Simulation summary

| Compound | Space group | Case | Theory | Remark | Result |
|---|---|---|---|---|---|
| the gas-phase protolysis Pt(MeCp)(CH3)2Cl + HCl → Pt(MeCp)(CH3)Cl2 + CH4 | - | - | PBE0-D3(BJ)//ωB97X-D3(BJ) | the same calculation in ωB97M-V missed its lab check on transition metals' reaction enthalpies | reaction enthalpy at 298 K -53.5 kJ/mol |
| single interstitial Sn atom in a-ZrB2 | - | relaxed from the largest voids, mean over sites | r²SCAN | not checked against measurements; a learned potential made the glass | solution energy (against bulk Sn) 1.93 eV |
| monoclinic ZrO2 | P21/c, No. 14 | Nb_Zr center, charge -1, spin 1, about C1 symmetry, nucleus: O with 3 Zr at 2.14 to 2.23 Å and 1 Nb at 2.23 Å, 2.23 Å from the atom with the most spin | DD-PBE0 on HSE06 geometries | - | isotropic ¹⁷O hyperfine coupling a 1.43 MHz; axial ¹⁷O hyperfine coupling b (A∥ = a + 2b) -1.62 MHz; quadrupole coupling eQVzz/h of ¹⁷O -0.78 MHz; net spin on the atom (in its Voronoi cell) 0.061 electrons |
| α-cristobalite SiO2(101) slab bearing 4.9 single silanols (≡Si-OH) per square nanometer of surface | - | band of the O-H stretch of OH bonded to Si (one mode per cell) at the reacting site after the step O-H* + MoCl5 → O-MoCl4* + HCl, 1.6 nm² cell | r²SCAN+rVV10 | not checked against measurements; the product may have lower forms | infrared intensity (per cell, field normal to the surface) 8.1 km/mol |